Simulation summary

crystal	symmetry	case	lab value	method	remark	result
SnS2	I-42d	(110) surface, 9.5 Å film	-	RPBE+D3	doubtful: it includes the strain energy of another functional's geometry	surface energy 0.68 J/m2
Al2 Ga4 N3 P3	P3m1, no. 156	germanium on the phosphorus site (Ge_P) (site 1 of 3), 1 out of 9	-	PBE	-	lattice constant a 3.509 Å; lattice constant c 17.67 Å; mean distance from the doped site to its 4 nearest neighbours 2.350 Å; change in volume per atom 0.328 %
CaAu5	F-43m	neutral Ca vacancy, 24-atom cell	-	PBEsol	-	density of states within about 0.4 eV of the Fermi level 0.231 states/eV per atom
Cd1 Mg1 Sc1 Sr1	-	(110) surface slab, with a thickness of about 8 Å	-	LDA	-	work function 3.29 eV
C1 Ta1 W2	R3̄m, no. 166	bismuth on the tantalum site (Bi_Ta), 1 out of 7	-	PBE	-	density of states within about 0.4 eV of the Fermi level 0.526 states/eV per atom
YCN	C2/m	(010) surface, 7.4 Å film	-	PBEsol	-	surface energy 1.26 J/m2
Cd3Se2Te	P3m1	-	-	PBE+D3(BJ)	-	calculated gap between filled and empty levels 0.196 eV
cubic boron monoarsenide	F4̄3m, no. 216	neutral native arsenic interstitial (Asᵢ), As-rich environment, 32 atoms per supercell	-	LDA	doubtful: it includes the strain energy of another functional's geometry	defect formation energy 7.21 eV
Cd1 O2 Zn1	Cm, no. 8	gallium on the cadmium site (Ga_Cd) (site 1 of 3), x_Ga = 16.7%	-	PBEsol	-	lattice constant a 12.22 Å; lattice constant b 3.378 Å; lattice constant c 8.122 Å; mean distance from the doped site to its 4 nearest neighbours 1.881 Å; change in volume per atom -2.677 %
B2 ScRu	Pm-3m	(110) surface, 9.1 Å film	-	LDA	-	density of states within about 0.2 eV of the Fermi level 1.000 states/eV per atom
orthorhombic magnesium silicon nitride	Pna2₁, no. 33	silver on the magnesium site (Ag_Mg), 1 out of 8	-	PBEsol	-	substitution energy 4.69 eV
Ni2CuSn	Ama2	-	-	PET-OMat-S (machine-learned potential)	-	lowest optical phonon at the zone centre (negative if imaginary) 79.94 cm⁻¹
TiSiO₄ (titanium orthosilicate)	Cmmm, no. 65	silver on the silicon site (Ag_Si), 1 out of 4	-	r2SCANh	-	calculated widest gap near the Fermi level 1.097 eV; calculated gap between filled and empty levels 0.000 eV
TiInO3	R3c	-	-	LDA	-	calculated band gap 0.00 eV
TiNbGe4	F222	(110) surface, 8.6 Å film	-	PBEsol	-	work function 4.14 eV
rutile-type silicon dioxide	-	nitrogen on the oxygen site (N_O), 1 out of 16	-	PBE+D3(BJ)	doubtful: it includes the strain energy of another functional's geometry	substitution energy 4.07 eV
Au1 Co3	Pm3̄m, no. 221	-	-	MACE-MPA-0 (machine-learned potential)	-	lowest optical phonon at the zone centre (negative if imaginary) 64.53 cm⁻¹
Mo1 O1 S3 W1	-	2D slab	-	PBEsol	-	mean distance to the nearest neighbour 2.224 Å; height between the outermost atoms 3.255 Å; lattice constant a 3.055 Å; lattice constant b 5.266 Å; mean distance from O to its 3 nearest neighbours 2.064 Å; mean distance from S to its 3 nearest neighbours 2.387 Å
Ni1 Pd1 Si2	Pmn2₁, no. 31	neutral interstitial nitrogen (Nᵢ), simulation box of 32 atoms	-	PBEsol	-	density of states within about 0.4 eV of the Fermi level 0.270 states/eV per atom
AgCl (silver(I) chloride)	P6₃mc, no. 186	-	AgCl (Fm-3m): smallest direct gap = 5.15 eV	PBEsol	-	calculated smallest direct gap 1.043 eV
C2 Si1 Zr1	R3m, no. 160	-	-	PBEsol	doubtful	mean electronic relative permittivity 14.76; long-wavelength refractive index (mean over directions) 3.841
NbS₂ (niobium disulphide)	-	neutral niobium monovacancy (V_Nb) in a sheet, S-rich environment, 36 atoms per supercell	-	r2SCAN	-	defect formation energy 2.54 eV
YTaO₄ (yttrium orthotantalate)	P2₁/c, no. 14	-	-	PBEsol	-	mean distance from Ta to its 6 nearest neighbours 1.998 Å
zinc-blende cadmium(II) selenide	F4̄3m, no. 216	-	CdSe (F-43m): Young's modulus = 53 GPa (film, on GaSb (211)B substrate, nanoindentation); CdSe (P63mc): shear modulus = 15 GPa (polycrystal, 298 K), Poisson's ratio = 0.37	r2SCAN+D3(BJ)	-	shear modulus (Hill average) 14.81 GPa; Young's modulus (Hill average) 40.74 GPa; elastic constant C11 65.36 GPa; elastic constant C12 49.26 GPa; elastic constant C44 22.25 GPa; Poisson's ratio (Hill average) 0.376